Calculated properties

| Crystal | Space group | Case | measured | Method | Calculated band gap Eg [eV] |
|---|---|---|---|---|---|
| ε-FeSi | - | uniaxially strained by +3% along [110], zero transverse strain | unstrained FeSi (B20 (ε), P213): band gap 0.05 eV | DFT-HSE06 | 1.44 |
| Sc6S | P-31m | - | - | MS2 | 0.00 |